First-principles data

Task: estimate the PBEsol on HSE06 geometries result for the v_Si–O_C center in beta-silicon carbide (3C polytype, charge -1, spin 1/2, about Cs symmetry) (remark: not a gapped ground state in this method).
Answer: net spin on all the C atoms 1.20 electrons, net spin on all the O atoms 0.00 electrons and net spin on all the Si atoms -0.20 electrons